| Compound | Symmetry | Functional | Electronic density of states at the Fermi level N(E_F) [per eV per atom] |
|---|---|---|---|
| orthorhombic Y3Ir3Si2 | Pnma, orthorhombic | r²SCAN | 0.46 |
| Pd8Bi3Te | Cm | r²SCAN | 0.50 |
| Ta8N | P42/mnm | r²SCAN | 0.71 |
| tetragonal Mg14ZnIn | P4/mmm, tetragonal | r²SCAN | 0.39 |